compound  space group  case  functional  remark  result  experiment
Sn3SeS5  R3  -  HSE06+D3(BJ)  -  calculated minimum direct energy gap 2.230 eV; hole effective mass (harmonic mean over directions) 0.736 m0  -
hexagonal Zr2ZnN  P6_3/mmc  -  DFT (PBEsol)  -  enthalpy of formation -1.1 eV/atom  -
Zr4Si3GeTe2Se2  Fmm2  -  DFT (PBEsol)  -  enthalpy of formation -1.0 eV/atom  -
hexagonal Ca3Mg  P-6m2  -  DFT (PBEsol)  -  (ρλ)_c 13.63 10⁻¹⁶ Ω m²  -
monoclinic YAgPb2S4  P2/m  on the lattice of YAgSn2S4  hybrid DFT (HSE06)  -  calculated minimum direct energy gap 1.892 eV  -
orthorhombic ordered Ga0.4Al0.6As0.6Sb0.4  Imm2  -  PET-MAD-S 1.6 (machine-learned potential)  -  atomic volume 25 A^3/atom  -
tetragonal Sr4SbTe2Cl  I4/mmm  -  DFT (r2SCAN)  -  enthalpy of formation -1.9 eV/atom  -
hexagonal WC  -  +2.4% uniaxial strain along [0001]  DFT (r2SCAN)  -  lattice parameter a 2.900 Å; unit-cell edge length c 2.904 Å; ρ 15.37 g cm⁻³; average distance from each atom to its closest neighbor 2.216 Å; distance from tungsten to the closest atom in its first coordination shell 2.216 Å; first-shell W bond distance (max.) 2.216 Å  unstrained WC (hexagonal, P-6m2): a = 2.9, c = 2.8 Å; unstrained WC (α, hexagonal, P-6m2): density 15.7 g/cm³ (293 K)
orthorhombic ordered AlP0.5Sb0.5  Pmc2_1  +2.4% uniaxial strain along [001]  r²SCAN+D3(BJ)-ATM  doubtful  relative permittivity ε_r (electronic contribution, averaged over directions) 9.044; directionally averaged long-wavelength refractive index 3.007  -
trigonal SrZnAsH  P3m1  -  DFT (PBEsol)  -  incompressibility 56 GPa  -
orthorhombic Y2Co2In  Immm  -  DFT (r2SCAN)  -  net magnetization 0.4 Bohr magnetons per atom  -
orthorhombic MgPt2In  Cmcm  -  WC  -  DOS near E_F (about ±0.2 eV) 0.261 states/eV per atom  -
CaCoOS  Cmc21  +4.5% shear strain between [010] and [100]  hybrid DFT (HSE06)  -  calculated E_gap 3.2 eV  -
tetragonal Mn3MoRu2  P4/mmm  -  DFT (LDA)  doubtful  DOS near E_F (about ±0.2 eV) 1.086 states/eV per atom; spin polarisation of the electronic states near the Fermi level 64.80 %; largest on-site spin moment 2.720 μB  -
GeSiC2  R3m  -1% uniaxial strain along [0001]  DFT (PBEsol)  -  strain-induced change in total energy 1.709 meV/atom; uniaxial stress (+ tensile, − compressive) -4.685 GPa  -
trigonal CaZrP2O8  P-3m1  -  hybrid DFT (HSE06)  -  calculated minimum direct energy gap 5.367 eV  -
InCdBiBr6  P312  -  PET-OMAD-S (machine-learned potential)  -  Hill shear modulus 5.13 GPa; VRH Young's modulus 14.02 GPa; elastic stiffness c11 29.31 GPa; elastic stiffness c12 18.06 GPa; elastic stiffness c13 13.50 GPa; elastic stiffness c33 18.00 GPa  -
LiHgCl3  C2/m  -  PET-OMat-S+D3(BJ) (machine-learned potential)  without LO-TO splitting  maximum zone-center phonon frequency (no LO-TO splitting) 311 cm-1  -
tetragonal ordered Mg0.5Zn0.5Se0.25Te0.75  P-4m2  -  vdW-DF  -  incompressibility 39 GPa  -
SnSi2Ge3  Cm  +1% biaxial strain in the (001) plane  PET-OMAD-S (machine-learned potential)  -  strain-induced change in total energy 1.691 meV/atom; ⟨σ_∥⟩ (tension positive) 1.134 GPa  -
orthorhombic W2Mo2Al3Pt  Cmm2  -  PET-OMat-S (machine-learned potential)  -  atomic volume 15 A^3/atom  -
Cu2Ge4Sb5As  Cm  -  PET-OMat-S (machine-learned potential)  -  v_t (polycrystal) 1.912 km s⁻¹; θ_D from the mean sound velocity 210.6 K  -
orthorhombic ordered In0.6Ga0.4As0.2Sb0.8  Imm2  -  PET-MAD-S 1.6 (machine-learned potential)  without LO-TO splitting  maximum zone-center phonon frequency (no LO-TO splitting) 217 cm-1  -
In2Ga3AlN6  P3m1  -  DFT (PBEsol)  -  enthalpy of formation -0.5 eV/atom  -
orthorhombic W2Cu  Fmmm  -  LDA (VWN)  -  DOS near E_F (about ±0.2 eV) 0.617 states/eV per atom; mean carrier speed at the Fermi energy 5.543 10⁵ m/s  -
orthorhombic ordered CdSe0.6Te0.4  Imm2  +1.6% biaxial strain in the (010) plane  DFT (r2SCAN)  -  atomic volume 32 A^3/atom  -
trigonal NaLaTe2  P-3m1  -  DFT (PBEsol)  -  hole effective mass (harmonic mean over directions) 0.444 m0; Hill shear modulus 15.21 GPa; VRH Young's modulus 38.51 GPa; elastic stiffness c11 53.48 GPa; elastic stiffness c12 22.07 GPa  -
tetragonal HfZrLiZn  P4mm  -  DFT (PBEsol)  -  direction-averaged resistivity scaling figure of merit (ρ_0λ) 11.90 10⁻¹⁶ Ω m²; resistivity–mean free path product in the basal plane 12.20 10⁻¹⁶ Ω m²; (ρλ)_c 11.36 10⁻¹⁶ Ω m²; Poisson's ratio from the Hill-averaged bulk and shear moduli 0.340; longitudinal wave velocity of the polycrystalline aggregate 4.006 km s⁻¹; v_t (polycrystal) 1.971 km s⁻¹  -
tetragonal MgAg2SnTe4  I-4  -2.4% uniaxial strain along [100]  MACE-MPA-0 (machine-learned potential)  -  lowest ω_opt(Γ) (< 0 if imaginary) 30.46 cm-1  -
cubic NaMoTl2F6  Fm-3m  -  r²SCAN+rVV10  -  net magnetization 0.3 Bohr magnetons per atom  -
trigonal InGeCrF6  P3  -1.5% uniaxial strain along [11-20]  rVV10  -  ρ 3.985 g cm⁻³; average distance from each atom to its closest neighbor 2.010 Å; avg. transverse strain ε_T 0.759 %  -
tetragonal TiNbVBi  I4/mmm  -1% biaxial strain in the (100) plane  optB88-vdW  -  DOS near E_F (about ±0.2 eV) 0.841 states/eV per atom  -